First-principles data

* (100) hafnium germanate surface (space group P-421m), 6.9-Å-thick slab: WC E_vac − E_VBM 7.6 eV